Q: What does DD-PBE0 on HSE06 geometries give for Ru on Ti's site in tetragonal SrTiO3 in I4/mcm (charge +2, spin 1, about C1 symmetry, nucleus: Sr with 12 O at 2.65 to 2.86 Å, 3.4 Å from the atom with the most spin) (remark: some of the distortion may be the host's own)?
A: The electric quadrupole coupling constant of strontium-87 is 10.5 MHz and the spin-up minus spin-down electron count in the atom's Voronoi cell is 0.002 electrons.